First-principles data

| Crystal | System | Method | Remark | Thickness-mode electromechanical coupling coefficient kt² [%] |
|---|---|---|---|---|
| Y-substituted wurtzite Al0.67Sc0.33N (16.7% cation-site substitution) | (0001) film, -3% biaxial strain, one Al24Sc16Y8N48 SQS | r²SCAN | the same calculation in r2SCAN+rVV10 missed its lab check | 12.2 |
| wurtzite Ga0.75Sc0.25N with Lu on 16.7% of the cation sites | stress-free, one quasi-random Ga28Sc12Lu8N48 cell | r²SCAN | not checked against measurements | 16.2 |